First-principles data

freestanding (110)-oriented rutile TiO2 (P42/mnm) film 4 cation layers thick, under +2% biaxial strain, clean surfaces / LDA on r²SCAN+rVV10 geometries (remark: not checked against measurements; these methods wrongly put other TiO2 phases below rutile) / energy relative to the bulk rutile (P42/mnm) phase without strain 322.2 meV per cation / energy of the equally strained crystal that it was cut from relative to the bulk rutile (P42/mnm) phase without strain 87.8 meV per cation